Simulation summary

Compound, Space group, Theory, Imaginary part of the dielectric constant due to interband transitions at 0.5 eV, Imaginary part of the dielectric constant due to interband transitions at 0.75 eV, Imaginary part of the dielectric constant due to interband transitions at 1 eV, Imaginary part of the dielectric constant due to interband transitions at 1.25 eV, Imaginary part of the dielectric constant due to interband transitions at 1.5 eV, Imaginary part of the dielectric constant due to interband transitions at 2 eV
Sn₂Ga₂Zn, "P4/mbm, no. 127", r2SCAN, 213, 142, 108, 55, 32, 15